Computed values

- melt-quenched amorphous InGaZnO₄ (quench rate 3 K/ps), Zn atom (neighbours O at 1.93, 1.99, 2.02 and 2.03 Å; nearest metal Zn at 3.03 Å; 2.16 Å from the defect) at an O vacancy (charge +2; the missing O was bonded to 2 Ga and 2 Zn; nearest metals Ga at 2.1 Å, Zn at 2.2 Å, Zn at 2.3 Å, Ga at 2.3 Å and In at 3.4 Å): LAK on r²SCAN geometries (remark: such values missed their lab check; a learned potential made the glass) zinc-67 quadrupolar coupling C_Q 24.1 MHz, EFG tensor asymmetry 0.32
- a-InGaZnO (In:Ga:Zn = 1:3:6), Zn atom (bonded to 3 O at 1.86 to 1.90 Å), sample 4, generated by quenching, no defect introduced: r2SCAN meta-GGA (remark: such values missed their lab check; a learned potential made the glass) zinc-67 quadrupolar coupling C_Q 57.5 MHz, EFG tensor asymmetry 0.05